First-principles data

optB88-vdW//rev-vdW-DF2 run on dissociation of adsorbed NH2N into adsorbed NHN and H on Ir(211) (remark: not checked against measurements) finished: reaction energy for separately adsorbed reactants and products = -0.34 eV
RPBE//r2SCAN+rVV10 run on clean (100)-oriented TiN surface, reaction BuCHCH2 → C6H11* + H* (by C-H scission, with the H going to the surface's N; BuCHCH2 = 1-hexene), supercell area of 1.16 nm² (remark: not checked against measurements) finished: reaction energy to the adsorbed products, relative to the separated reactants = 1.61 eV
optB88-vdW//r2SCAN+rVV10 run on clean Mo(110), reaction C4H10N* → C4H9N + H* at a full inhibitor layer of butylamine (bound by BuNH2 → C4H10N* + ½ H2; 5.9 per nm²), supercell area of 1.54 nm² (remark: r2SCAN+rVV10 missed its lab check on layers' densities and losses) finished: heat of reaction at the DFT energy level (ΔE), to adsorbed products = -0.06 eV, reaction energy to the separated products = 1.99 eV, energy required to desorb the gaseous product = 2.05 eV
ωB97M-V//r2SCAN+rVV10 run on α-cristobalite SiO2(101) with 4.9 NH2 per nm², reaction N-H* + HfCl4 → N-HfCl3* + HCl, 1.63 nm² cell (remark: not checked against measurements; the slab has a lower form; the surface is metastable, as it has a lower form) finished: reaction energy to the adsorbed products, relative to the separated reactants = -0.71 eV, ΔE_rxn (separated reactants → separated products) = -0.44 eV, energy required to desorb the gaseous product = 0.27 eV
RPBE//rev-vdW-DF2 run on reaction Ru(CF3C(O)CC(CF3)O)(hfac)(CO)2* → Ru(hfac)(CO)2* + CF3C(O)CC(CF3)O* on Ru(0001), hfac: hexafluoroacetylacetonate (remark: this method puts whole depositions too far uphill) finished: reaction energy for separately adsorbed reactants and products = -0.90 eV
r2SCAN+rVV10//rev-vdW-DF2 run on reaction Cu(hfac)(cod)* + H* → Cu(cod)* + Hhfac* on Cu(111), Hhfac: hexafluoroacetylacetone (enol), cod: 1,5-cyclooctadiene, hfac: hexafluoroacetylacetonate (remark: this method puts whole depositions too far uphill) finished: reaction energy for separately adsorbed reactants and products = 0.20 eV
rev-vdW-DF2 run on surface reaction CCC_ads → C2_ads + C_ads at the Al/Co-terminated (110) surface of CoAl (remark: not checked against measurements; the program warned about an electronic state) finished: reaction energy for separately adsorbed reactants and products = 0.11 eV
rev-vdW-DF2//r2SCAN+rVV10 run on clean W(110), reaction [C4H10N]* + MoCl5 → Cl* + [C4H10N]MoCl4* at a full inhibitor layer of butylamine (bound by BuNH2 → C4H10N* + ½ H2; 6.1 per nm²), less one molecule per cell,, supercell area of 1.48 nm² (remark: not checked against measurements) finished: reaction energy to the adsorbed products, relative to the separated reactants = -2.65 eV, ΔE_rxn (separated reactants → separated products) = 0.11 eV
HSE06-D3(BJ)//r2SCAN+rVV10 run on Si(110), with one H on each top Si atom, reaction Si-H* + SiMe3(NMe2) → Si-SiMe3* + HNMe2 (SiMe3(NMe2) = (dimethylamino)trimethylsilane), 1.25 nm² cell (remark: not checked against measurements) finished: reaction energy to the adsorbed products, relative to the separated reactants = -0.22 eV, ΔE_rxn (separated reactants → separated products) = 0.13 eV, energy required to desorb the gaseous product = 0.35 eV
RPBE//rev-vdW-DF2 run on reaction SiN(CH3)2* → N(CH3)2* + Si* on Si/Ti-terminated C54-TiSi2(131) (axes a < b < c) (remark: not checked against measurements) finished: reaction energy for separately adsorbed reactants and products = -0.07 eV
RPBE//rev-vdW-DF2 run on dissociation of adsorbed CH3CH(CH)OH into adsorbed CH3C(CH)OH and H on Rh(111) (remark: not checked against measurements) finished: reaction energy for separately adsorbed reactants and products = -0.15 eV
RPBE//rev-vdW-DF2 run on scission of AlHI* into AlI* and H* on γ-TiAl(110) terminated by Al (remark: this method puts whole depositions too far uphill) finished: reaction energy for separately adsorbed reactants and products = -0.43 eV